bare W(110), ordered monolayer of the carboxylic acid C13H10O2 (R-COOH → RCOO* + ½ H2, R = biphenyl-4-yl), 3.54 molecules per nm², 1 per cell
functional: rev-vdW-DF2
remark: this kind of calculation missed its lab check; a carboxylate has bent over, and binds through its carbon too
monolayer height, measured from the uncoated surface's highest atom to the molecules' highest atom with H omitted: 8.8 Å

pristine (110) facet of Ta, ordered monolayer of the thiol C6H6S (R-SH → RS* + ½ H2, R = phenyl), coverage 3.72 molecules nm⁻², 2 per surface cell
functional: rev-vdW-DF2
remark: this kind of calculation missed its lab check; a packing with broken molecules is lower, so the layer may not last
monolayer height, measured from the uncoated surface's highest atom to the molecules' highest atom with H omitted: 5.1 Å

pristine (0001) facet of Ru, ordered monolayer of the carboxylic acid C13H26O2 (R-COOH → RCOO* + ½ H2, R = dodecyl), coverage 3.97 molecules nm⁻², 1 per surface cell
functional: rev-vdW-DF2
remark: this kind of calculation missed its lab check
monolayer height, measured from the uncoated surface's highest atom to the molecules' highest atom with H omitted: 13.5 Å

bare TiN(100) surface, ordered monolayer of the thiol C11H24OS (R-SH → RS* + ½ H2, R = 11-hydroxyundecyl), coverage 3.2 molecules nm⁻², 2 per surface cell
functional: rev-vdW-DF2
remark: this kind of calculation missed its lab check
monolayer height, measured from the uncoated surface's highest atom to the molecules' highest atom with H omitted: 10.5 Å

pristine (111) facet of Ag, ordered monolayer of the thiol C12H10S (R-SH → RS* + ½ H2, R = biphenyl-4-yl), coverage 3.97 molecules nm⁻², 2 per surface cell
functional: rev-vdW-DF2
remark: this kind of calculation missed its lab check; without the metal adatoms that real thiolates bind
monolayer height, measured from the uncoated surface's highest atom to the molecules' highest atom with H omitted: 9.1 Å

clean α-Al2O3(0001) surface, ordered monolayer of the alcohol C4H10O (R-OH → RO* + H*, R = butyl, H* on a surface anion), coverage 5.11 molecules nm⁻², 1 per surface cell
functional: rev-vdW-DF2
remark: this kind of calculation missed its lab check
monolayer height, measured from the uncoated surface's highest atom to the molecules' highest atom with H omitted: 6.4 Å

bare Co(0001), ordered monolayer of the phosphonic acid C11H25O4P (R-PO(OH)2 → RPO3H* + ½ H2, R = 11-hydroxyundecyl), 3.17 molecules per nm², 1 per cell
functional: rev-vdW-DF2
remark: this kind of calculation missed its lab check
monolayer height, measured from the uncoated surface's highest atom to the molecules' highest atom with H omitted: 11.2 Å

pristine (111) facet of Au, ordered monolayer of the phosphonic acid C12H27O3P (R-PO(OH)2 → RPO3H* + ½ H2, R = dodecyl), coverage 4.58 molecules nm⁻², 1 per surface cell
functional: rev-vdW-DF2
remark: this kind of calculation missed its lab check; without the herringbone reconstruction
monolayer height, measured from the uncoated surface's highest atom to the molecules' highest atom with H omitted: 15.3 Å

pristine (100) facet of Cu, ordered monolayer of the thiol C10H5F17S (R-SH → RS* + ½ H2, R = 1H,1H,2H,2H-perfluorodecyl), coverage 3.16 molecules nm⁻², 1 per surface cell
functional: rev-vdW-DF2
remark: this kind of calculation missed its lab check; without the metal adatoms that real thiolates bind
monolayer height, measured from the uncoated surface's highest atom to the molecules' highest atom with H omitted: 12.6 Å

bare Mo(110), ordered monolayer of the carboxylic acid C9H18O2 (R-COOH → RCOO* + ½ H2, R = octyl), 4.77 molecules per nm², 1 per cell
functional: rev-vdW-DF2
remark: this kind of calculation missed its lab check; a carboxylate has bent over, and binds through its carbon too
monolayer height, measured from the uncoated surface's highest atom to the molecules' highest atom with H omitted: 10.2 Å

clean (001) surface of monoclinic HfO2, ordered monolayer of the phosphonic acid C2H7O3P (R-PO(OH)2 → RPO3H* + H*, R = ethyl, H* on a surface anion), coverage 2.53 molecules nm⁻², 2 per surface cell
functional: rev-vdW-DF2
remark: this kind of calculation missed its lab check; protons moved, so the layer isn't quite the equation's product; includes a rearrangement of the surface
monolayer height, measured from the uncoated surface's highest atom to the molecules' highest atom with H omitted: 3.4 Å

bare GaN(10-10), ordered monolayer of the thiol C8H18S (R-SH → RS* + H*, R = octyl, H* on a surface anion), 2.43 molecules per nm², 2 per cell
functional: rev-vdW-DF2
remark: this kind of calculation missed its lab check
monolayer height, measured from the uncoated surface's highest atom to the molecules' highest atom with H omitted: 6.8 Å

H-terminated Si(111) (one H per surface Si atom), ordered monolayer of the alkene C14H28 (Si-H* + R-CH=CH2 → Si-CH2CH2R*, R = dodecyl), coverage 5.21 molecules nm⁻², 2 per surface cell
functional: rev-vdW-DF2
remark: this kind of calculation missed its lab check
monolayer height, measured from the uncoated surface's highest atom to the molecules' highest atom with H omitted: 14.8 Å

clean (001) surface of monoclinic WO3, ordered monolayer of the thiol C11H24S (R-SH → RS* + H*, R = undecyl, H* on a surface anion), coverage 1.84 molecules nm⁻², 1 per surface cell
functional: rev-vdW-DF2
remark: this kind of calculation missed its lab check; protons moved, so the layer isn't quite the equation's product
monolayer height, measured from the uncoated surface's highest atom to the molecules' highest atom with H omitted: 5.6 Å

pristine (111) facet of Pt, ordered monolayer of the thiol C11H24S (R-SH → RS* + ½ H2, R = undecyl), coverage 5 molecules nm⁻², 1 per surface cell
functional: rev-vdW-DF2
remark: this kind of calculation missed its lab check
monolayer height, measured from the uncoated surface's highest atom to the molecules' highest atom with H omitted: 14.0 Å

bare wurtzite ZnO(10-10), ordered monolayer of the phosphonic acid C18H39O3P (R-PO(OH)2 → RPO3H* + H*, R = octadecyl, H* on a surface anion), coverage 2.98 molecules nm⁻², 1 per surface cell
functional: rev-vdW-DF2
remark: this kind of calculation missed its lab check
monolayer height, measured from the uncoated surface's highest atom to the molecules' highest atom with H omitted: 15.1 Å

pristine anatase TiO2(101), ordered monolayer of the carboxylic acid C13H10O2 (R-COOH → RCOO* + H*, R = biphenyl-4-yl, H* on a surface anion), coverage 2.58 molecules nm⁻², 1 per surface cell
functional: rev-vdW-DF2
remark: this kind of calculation missed its lab check
monolayer height, measured from the uncoated surface's highest atom to the molecules' highest atom with H omitted: 7.2 Å

bare Cu2O(111) surface, ordered monolayer of the thiol C4H10S (R-SH → RS* + H*, R = butyl, H* on a surface anion), coverage 4.84 molecules nm⁻², 3 per surface cell
functional: rev-vdW-DF2
remark: this kind of calculation missed its lab check; a non-stoichiometric surface may be more stable; the molecules pull a cation off the surface, and may etch it
monolayer height, measured from the uncoated surface's highest atom to the molecules' highest atom with H omitted: 6.1 Å

α-quartz SiO2(0001) surface with a geminal silanol density of 9.7 nm⁻², ordered monolayer of the aminosilane C16H37NSi (O-H* + R-SiMe2(NMe2) → O-SiMe2R* + HNMe2, R = dodecyl), coverage 1.95 molecules nm⁻², 2 per surface cell
functional: rev-vdW-DF2
remark: this kind of calculation missed its lab check
monolayer height, measured from the uncoated surface's highest atom to the molecules' highest atom with H omitted: 8.1 Å

β-Si3N4(0001) with 6.0 OH and 6.0 NH per nm², ordered monolayer of the aminosilane C14H16F17NSi (O-H* + R-SiMe2(NMe2) → O-SiMe2R* + HNMe2, R = 1H,1H,2H,2H-perfluorodecyl), 2 molecules per nm², 1 per cell
functional: rev-vdW-DF2
remark: this kind of calculation missed its lab check
monolayer height, measured from the uncoated surface's highest atom to the molecules' highest atom with H omitted: 10.0 Å